DFT results

VCo3Ni4 (I4/mmm, No. 139) by BEEF-vdW → net magnetization 0.62 μ_B/atom
double perovskite Ca2FeReO6, (010) surface, film 8.3 angstroms in thickness by DFT (PBEsol) (remark: doubtful) → net magnetization 0.30 μ_B/atom
Fe4Co (P-3m1, No. 164), (10-10) surface, film 6.3 angstroms in thickness by r2SCAN meta-GGA → net magnetization 2.68 μ_B/atom
Nb2FeGa3 (P63/mmc), (10-10) surface, 4.4 Å film by DFT (PBEsol) → net magnetization 0.22 μ_B/atom
TmHg (Pm-3m, No. 221), (110) surface, film 5.2 angstroms in thickness by optPBE-vdW → net magnetization 0.61 μ_B/atom
HfFe2Ge (Fm-3m, No. 225), (110) surface, film 12.5 angstroms in thickness by r2SCAN meta-GGA (remark: doubtful: the run may have ended in a false, metastable or unconverged electronic or spin state) → net magnetization 0.99 μ_B/atom
Mn2Fe4CoNiPd4 (Pmm2, No. 25) by HSE03 → net magnetization 2.07 μ_B/atom
U2Fe2Sn (P4/mbm, No. 127), (100) surface, film 3.6 angstroms in thickness by vdW-DF-cx+SOC → net magnetization 0.59 μ_B/atom
ZrMnIn3 (P2/m, No. 10) by r2SCAN meta-GGA (remark: not the ground state) → net magnetization 0.78 μ_B/atom
Ni4Zn (R-3m, No. 166), (10-11) surface, film 6.5 angstroms in thickness by HSE06 hybrid DFT (remark: doubtful: the cells may be in different spin or electronic states, so their differences needn't come from the stated change) → net magnetization 0.68 μ_B/atom
trirutile Cr2WO6 by r2SCAN meta-GGA (remark: not the ground state) → net magnetization 0.67 μ_B/atom
Mn2NiPd (P4/mmm, No. 123) by r²SCAN+rVV10 (remark: doubtful: it relaxed to a cell whose proportions differ from the given one's by over 8%) → net magnetization 2.35 μ_B/atom
BaLaNiRuO6 (I-4, No. 82), (100) surface, film 5.5 angstroms in thickness by r2SCAN meta-GGA (remark: doubtful: the run may have ended in a false, metastable or unconverged electronic or spin state) → net magnetization 0.30 μ_B/atom
Hf5Mn4Ga (P4/mmm, No. 123) by HISS → net magnetization 0.71 μ_B/atom
CrMn2Ni (P4/mmm, No. 123) by DFT (PBEsol) (remark: doubtful) → net magnetization 1.05 μ_B/atom
MnSbS2Cl (Pnma, No. 62), (010) surface, film 5.7 angstroms in thickness by r2SCAN meta-GGA (remark: not the ground state) → net magnetization 1.00 μ_B/atom
HfCo6Zn5 (Cmmm), (010) surface, 6.1 Å film by BEEF-vdW → net magnetization 0.30 μ_B/atom
Ni4Mn3Fe (I4/mmm, No. 139) by HSE06 hybrid DFT → net magnetization 2.27 μ_B/atom
FeCuO3 (R-3, No. 148), (0001) surface, film 4.5 angstroms in thickness by HSE06 hybrid DFT (remark: not the ground state) → net magnetization 0.60 μ_B/atom
MnRh2Al3 (P4/mmm) by BLYP → net magnetization 0.27 μ_B/atom
Ti3Rh6FeCo2 (C2/m, No. 12) by AM05 (remark: not the ground state) → net magnetization 0.21 μ_B/atom
Hf2CrIn (P4/mmm, No. 123), (110) surface, film 11.5 angstroms in thickness by HSE06 hybrid DFT → net magnetization 0.32 μ_B/atom
CmAs (Fm-3m, No. 225), (001) surface, film 5.8 angstroms in thickness by r2SCAN meta-GGA → net magnetization 3.50 μ_B/atom
Fe7Co2 (P-3m1), (10-10) surface, 6.9 Å film by HSE06 hybrid DFT → net magnetization 2.70 μ_B/atom